With r2SCAN+rVV10 + harmonic transition-state theory on rescaled r2SCAN geometries and vibrations, we obtain for oxygen diffusing interstitially in zirconium (Zr) (space group P6_3/mmc) (approximately isotropic, value for the fastest direction, O2 gas at 1 bar, hypothetical dilute solid solution with no compound phases) (remark: the same calculation in r2SCAN missed its lab check on diffusivities; beyond the dilute limit, so only a formal value) a base-10 logarithm of the permeability in atoms per meter per second at 100 °C of 72.8, a base-10 logarithm of the permeability in atoms per meter per second at 400 °C of 48.4 and a base-10 logarithm of the permeability in atoms per meter per second at 800 °C of 37.1. Calculations on nitrogen diffusing interstitially in rhodium aluminide (RhAl) (space group Pm-3m) (in 1 bar NH3 + 1 bar H2, dilute limit assumed, compound phases excluded) with r2SCAN+rVV10 + harmonic transition-state theory on rescaled r2SCAN geometries and vibrations (remark: not checked against measurements) yield a base-10 logarithm of the permeability in atoms per meter per second at 100 °C of -26.6, a base-10 logarithm of the permeability in atoms per meter per second at 400 °C of -4.2 and a base-10 logarithm of the permeability in atoms per meter per second at 800 °C of 6.4. With r2SCAN + harmonic transition-state theory on rescaled RPBE geometries and vibrations, we obtain for nitrogen diffusing interstitially in elemental iron (Fe) (space group Im-3m) (ferromagnetic, NH3 and H2 partial pressures of 1 bar each, assuming a dilute solution and no compound formation) (remark: the same calculation in RPBE missed its lab check on diffusivities; this functional tends to overestimate metals' moments) a base-10 logarithm of the permeability in atoms per meter per second at 100 °C of 6.0. With PBEsol + harmonic transition-state theory on rescaled r2SCAN geometries and vibrations, we obtain for fluorine diffusing interstitially in hafnium(III) nitride (HfN) (space group Fm-3m) (in 1 bar HF + 1 bar H2, dilute limit assumed, compound phases excluded) (remark: not checked against measurements) a base-10 logarithm of the permeability in atoms per meter per second at 100 °C of -53.6, a base-10 logarithm of the permeability in atoms per meter per second at 400 °C of -21.9 and a base-10 logarithm of the permeability in atoms per meter per second at 800 °C of -7.1. Calculations on oxygen diffusing interstitially in scandium trialuminide (Al3Sc) (space group Pm-3m) (O2 atmosphere at 1 bar, treated as a dilute solid solution with no compound precipitation) with r2SCAN + harmonic transition-state theory (remark: not checked against measurements; beyond the dilute limit, so only a formal value) yield a base-10 logarithm of the permeability in atoms per meter per second at 100 °C of 51.5, a base-10 logarithm of the permeability in atoms per meter per second at 400 °C of 36.7 and a base-10 logarithm of the permeability in atoms per meter per second at 800 °C of 29.7. Calculations on boron diffusing interstitially in copper (Cu) (space group Fm-3m) (in 1 bar B2H6 + 1 bar H2, dilute limit assumed, compound phases excluded) with r2SCAN + harmonic transition-state theory (remark: this method missed its lab check on diffusivities) yield a base-10 logarithm of the permeability in atoms per meter per second at 100 °C of -6.3, a base-10 logarithm of the permeability in atoms per meter per second at 400 °C of 9.2 and a base-10 logarithm of the permeability in atoms per meter per second at 800 °C of 16.5. With PBEsol + harmonic transition-state theory on rescaled r2SCAN geometries and vibrations, we obtain for chlorine diffusing interstitially in platinum dialuminide (PtAl2) (space group Fm-3m) (in 1 bar HCl + 1 bar H2, dilute limit assumed, compound phases excluded) (remark: not checked against measurements; a lower, broken-up form of the interstitial isn't counted; an unconverged hop may be higher; the barrier differs much at the rougher settings that chose the path) a base-10 logarithm of the permeability in atoms per meter per second at 100 °C of -27.8, a base-10 logarithm of the permeability in atoms per meter per second at 400 °C of -7.4 and a base-10 logarithm of the permeability in atoms per meter per second at 800 °C of 2.1. Calculations on Cl migration by the interstitial mechanism in RuSi (space group Pm-3m) (under 1 bar each of HCl and H2, as if the solution stayed dilute and no compound formed) with RPBE + harmonic transition-state theory on rescaled r2SCAN geometries and vibrations (remark: not checked against measurements; the small cell strains the interstitial, raising its energy; the small cell strains the saddle, raising its energy) yield a base-10 logarithm of the permeability in atoms per meter per second at 100 °C of -119.5, a base-10 logarithm of the permeability in atoms per meter per second at 400 °C of -58.5 and a base-10 logarithm of the permeability in atoms per meter per second at 800 °C of -30.2. With r2SCAN + harmonic transition-state theory, we obtain for chlorine diffusing interstitially in titanium trialuminide (TiAl3) (space group I4/mmm) (highest-D direction, (001) in-plane, exposed to HCl and H2 each at 1 bar, Henrian behavior and no compound precipitation assumed) (remark: not checked against measurements) a base-10 logarithm of the permeability in atoms per meter per second at 100 °C of -50.0, a base-10 logarithm of the permeability in atoms per meter per second at 400 °C of -20.1 and a base-10 logarithm of the permeability in atoms per meter per second at 800 °C of -6.2. With r2SCAN + harmonic transition-state theory, we obtain for O migration by the interstitial mechanism in V (space group Im-3m) (under 1 bar of O2, as if the solution stayed dilute and no compound formed) (remark: this method missed its lab check on diffusivities; run without spin, though r2SCAN would give the crystal moments; beyond the dilute limit, so only a formal value) a base-10 logarithm of the permeability in atoms per meter per second at 100 °C of 64.7, a base-10 logarithm of the permeability in atoms per meter per second at 400 °C of 43.8 and a base-10 logarithm of the permeability in atoms per meter per second at 800 °C of 34.2. Calculations on hydrogen diffusing interstitially in AlTiN2 (space group I4_1/amd) (without tunneling correction, along the fastest diffusion direction, parallel to the (001) plane, p(H2) = 1 bar, dilute-solution approximation, compound formation ignored) with r2SCAN+rVV10 + harmonic transition-state theory on rescaled r2SCAN geometries and vibrations (remark: not checked against measurements) yield a base-10 logarithm of the permeability in atoms per meter per second at 100 °C of -20.3, a base-10 logarithm of the permeability in atoms per meter per second at 400 °C of -2.8 and a base-10 logarithm of the permeability in atoms per meter per second at 800 °C of 5.3. With r2SCAN + harmonic transition-state theory, we obtain for N migration by the interstitial mechanism in Ir (space group Fm-3m) (under 1 bar of N2, as if the solution stayed dilute and no compound formed) (remark: this method missed its lab check on diffusivities) a base-10 logarithm of the permeability in atoms per meter per second at 100 °C of -52.5, a base-10 logarithm of the permeability in atoms per meter per second at 400 °C of -21.0 and a base-10 logarithm of the permeability in atoms per meter per second at 800 °C of -6.3. With RPBE + harmonic transition-state theory on rescaled r2SCAN geometries and vibrations, we obtain for chlorine diffusing interstitially in nickel monoaluminide (NiAl) (space group Pm-3m) (Cl2 atmosphere at 1 bar, treated as a dilute solid solution with no compound precipitation) (remark: not checked against measurements; the small cell strains the interstitial, raising its energy; the small cell strains the saddle, raising its energy) a base-10 logarithm of the permeability in atoms per meter per second at 100 °C of -60.2, a base-10 logarithm of the permeability in atoms per meter per second at 400 °C of -25.4 and a base-10 logarithm of the permeability in atoms per meter per second at 800 °C of -9.3. Calculations on fluorine diffusing interstitially in tantalum(IV) carbide (TaC) (space group Fm-3m) (at rest F takes a site of C and pushes that atom out, under 1 bar of F2, as if the solution stayed dilute and no compound formed) with r2SCAN+rVV10 + harmonic transition-state theory on rescaled r2SCAN geometries and vibrations (remark: not checked against measurements; one saddle of the network is mostly a move of host atoms, with an assumed prefactor) yield a base-10 logarithm of the permeability in atoms per meter per second at 100 °C of -33.3, a base-10 logarithm of the permeability in atoms per meter per second at 400 °C of -10.5 and a base-10 logarithm of the permeability in atoms per meter per second at 800 °C of 0.1. With RPBE + harmonic transition-state theory on rescaled r2SCAN geometries and vibrations, we obtain for chlorine diffusing interstitially in tantalum(III) nitride (TaN) (space group P-62m) (at rest Cl takes a site of N and pushes that atom out, in the fastest direction, nearly isotropic, under 1 bar of Cl2, as if the solution stayed dilute and no compound formed) (remark: not checked against measurements; the small cell strains the interstitial, raising its energy; the small cell strains the saddle, raising its energy; one saddle of the network is mostly a move of host atoms, with an assumed prefactor; a lower path may have been missed) a base-10 logarithm of the permeability in atoms per meter per second at 100 °C of -124.7, a base-10 logarithm of the permeability in atoms per meter per second at 400 °C of -61.1 and a base-10 logarithm of the permeability in atoms per meter per second at 800 °C of -31.6. Calculations on P migration by the interstitial mechanism in Ru (space group P63/mmc) (in the fastest direction, along [001], under 1 bar of P2, as if the solution stayed dilute and no compound formed) with PBEsol + harmonic transition-state theory on rescaled r2SCAN geometries and vibrations (remark: not checked against measurements; the small cell strains the interstitial, raising its energy; the small cell strains the saddle, raising its energy) yield a base-10 logarithm of the permeability in atoms per meter per second at 100 °C of -27.9, a base-10 logarithm of the permeability in atoms per meter per second at 400 °C of -7.8 and a base-10 logarithm of the permeability in atoms per meter per second at 800 °C of 1.6. Calculations on sulfur diffusing interstitially in molybdenum (Mo) (space group Im-3m) (in 1 bar H2S + 1 bar H2, dilute limit assumed, compound phases excluded) with RPBE + harmonic transition-state theory on rescaled r2SCAN geometries and vibrations (remark: not checked against measurements; the barrier differs much at the rougher settings that chose the path) yield a base-10 logarithm of the permeability in atoms per meter per second at 100 °C of -40.4, a base-10 logarithm of the permeability in atoms per meter per second at 400 °C of -14.0 and a base-10 logarithm of the permeability in atoms per meter per second at 800 °C of -1.6. With r2SCAN+rVV10 + harmonic transition-state theory on rescaled r2SCAN geometries and vibrations, we obtain for argon diffusing interstitially in titanium(III) nitride (TiN) (space group Fm-3m) (at rest Ar takes a site of N and pushes that atom out, under 1 bar of Ar, as if the solution stayed dilute and no compound formed) (remark: not checked against measurements; the small cell strains the interstitial, raising its energy; the small cell strains the saddle, raising its energy) a base-10 logarithm of the permeability in atoms per meter per second at 100 °C of -205.7, a base-10 logarithm of the permeability in atoms per meter per second at 400 °C of -107.3 and a base-10 logarithm of the permeability in atoms per meter per second at 800 °C of -61.6. With r2SCAN+rVV10 + harmonic transition-state theory on rescaled r2SCAN geometries and vibrations, we obtain for boron diffusing interstitially in copper dialuminide (CuAl2) (space group I4/mcm) (along [001], the fastest diffusion direction, p(B2H6) = p(H2) = 1 bar, assuming a dilute solution and no compound formation) (remark: not checked against measurements) a base-10 logarithm of the permeability in atoms per meter per second at 100 °C of 10.6. With r2SCAN+rVV10 + harmonic transition-state theory on rescaled r2SCAN geometries and vibrations, we obtain for nitrogen diffusing interstitially in wolfram (W) (space group Im-3m) (in 1 bar NH3 + 1 bar H2, dilute limit assumed, compound phases excluded) (remark: the same calculation in r2SCAN missed its lab check on diffusivities) a base-10 logarithm of the permeability in atoms per meter per second at 100 °C of -16.1, a base-10 logarithm of the permeability in atoms per meter per second at 400 °C of 1.7 and a base-10 logarithm of the permeability in atoms per meter per second at 800 °C of 10.1. With r2SCAN+rVV10 + harmonic transition-state theory on rescaled r2SCAN geometries and vibrations, we obtain for C migration by the interstitial mechanism in CoAl (space group Pm-3m) (under 1 bar each of CH4 and H2, as if the solution stayed dilute and no compound formed) (remark: not checked against measurements; run without spin, though r2SCAN would give the crystal moments) a base-10 logarithm of the permeability in atoms per meter per second at 100 °C of -44.2, a base-10 logarithm of the permeability in atoms per meter per second at 400 °C of -12.1 and a base-10 logarithm of the permeability in atoms per meter per second at 800 °C of 3.0. With RPBE + harmonic transition-state theory on rescaled r2SCAN geometries and vibrations, we obtain for hydrogen diffusing interstitially in trimolybdenum silicide (Mo3Si) (space group Pm-3n) (in H2 at 1 bar, quantum tunnelling not included, treated as a dilute solid solution with no compound phases) (remark: not checked against measurements) a base-10 logarithm of the permeability in atoms per meter per second at 100 °C of -0.6, a base-10 logarithm of the permeability in atoms per meter per second at 400 °C of 8.1 and a base-10 logarithm of the permeability in atoms per meter per second at 800 °C of 12.2. Calculations on H migration by the interstitial mechanism in RuO2 (space group P42/mnm) (no tunneling, in the fastest direction, along [001], under 1 bar of H2, as if the solution stayed dilute and no compound formed) with PBEsol + harmonic transition-state theory on rescaled r2SCAN geometries and vibrations (remark: not checked against measurements; run without spin, though r2SCAN would give the crystal moments) yield a base-10 logarithm of the permeability in atoms per meter per second at 100 °C of 11.8, a base-10 logarithm of the permeability in atoms per meter per second at 400 °C of 15.2 and a base-10 logarithm of the permeability in atoms per meter per second at 800 °C of 16.9. Calculations on hydrogen diffusing interstitially in dititanium nitride (Ti2N) (space group P4_2/mnm) (w/o tunneling, ∥ [001] (fastest axis), P_H2 = 1 bar, hypothetical dilute solid solution with no compound formed) with r2SCAN+rVV10 + harmonic transition-state theory on rescaled r2SCAN geometries and vibrations (remark: not checked against measurements; rough, as the barrier is comparable to kT; beyond the dilute limit, so only a formal value) yield a base-10 logarithm of the permeability in atoms per meter per second at 100 °C of 25.2, a base-10 logarithm of the permeability in atoms per meter per second at 400 °C of 22.5 and a base-10 logarithm of the permeability in atoms per meter per second at 800 °C of 21.2.